Calculated properties

We ran HSEsol on Al16InAg15Te8S24 (P1) and found that its volume is 23 Å³/atom.

We ran r²SCAN+rVV10 on Ga2Te3 (Pnnm) and found that its volume is 32 Å³/atom.